We ran PET-OMat-S+D3(BJ) (machine-learned potential) on ZnHgS<sub>2</sub> (space group P3m1) (-2.4% biaxial strain in the (0001) plane) and found that its softest optical mode frequency at q = 0 (negative if unstable) is 34.65 1/cm.
When anatase titania (space group I4<sub>1</sub>/amd) (-1.5% uniaxial strain along [001]) is calculated with Buckingham (force field), the softest optical mode frequency at q = 0 (negative if unstable) is 228.4 1/cm.
When B<sub>2</sub>AsSb (space group P3m1) (-2.4% biaxial strain in the (0001) plane, other dimensions held) is calculated with PBE, the softest optical mode frequency at q = 0 (negative if unstable) is 108.0 1/cm.
When Zn<sub>2</sub>NiAu (space group Fm-3m) is calculated with PBEsol, the softest optical mode frequency at q = 0 (negative if unstable) is 115.2 1/cm.
We ran SevenNet-0 (machine-learned potential) on GaIn<sub>4</sub>As<sub>2</sub>Sb<sub>3</sub> (space group I-4m2) and found that its softest optical mode frequency at q = 0 (negative if unstable) is 32.19 1/cm.
We ran PBE+D3(BJ) on WMoS<sub>2</sub>Te<sub>2</sub> (space group P-6m2) and found that its softest optical mode frequency at q = 0 (negative if unstable) is 29.74 1/cm.
We ran PET-OMat-S (machine-learned potential) on TiNb3Cu6Al2 (space group P-3m1) and found that its softest optical mode frequency at q = 0 (negative if unstable) is 61.17 1/cm.
When B5P3As2 (space group R3m) (-3% uniaxial strain along [0001]) is calculated with PBEsol, the softest optical mode frequency at q = 0 (negative if unstable) is 106.2 1/cm, the mean high-frequency relative permittivity is 9.570, the mean long-wavelength refractive index is 3.094 and the birefringence n<sub>∥</sub> − n<sub>⊥</sub> relative to the optic axis is -0.048.
We ran PET-OMat-S+D3(BJ) (machine-learned potential) on Bi2O2Se (space group I4/mmm) (-0.8% uniaxial strain along [001]) and found that its softest optical mode frequency at q = 0 (negative if unstable) is 59.72 1/cm.
We ran PBE on wurtzite SiGe (space group P63mc) and found that its softest optical mode frequency at q = 0 (negative if unstable) is 72.08 1/cm.
As measured, SrF2 (Fm-3m) has an electronic permittivity of 2.07 (fluorite, 80 K) and a refractive index of 1.4316 (n_infinity, electronic long-wavelength limit). We ran PBE on cubic strontium difluoride (space group Fm-3m) and found that its softest optical mode frequency at q = 0 (negative if unstable) is 199.0 1/cm, its mean high-frequency relative permittivity is 2.217, its mean long-wavelength refractive index is 1.489 and its birefringence n<sub>∥</sub> − n<sub>⊥</sub> relative to the optic axis is 0.000.
When B2 GaCo (-4.5% biaxial strain in the (001) plane) is calculated with r2SCAN (remark: doubtful: differences from other cells or methods may come from unequal k-meshes, smearings or other settings), the softest optical mode frequency at q = 0 (negative if unstable) is 246.6 1/cm.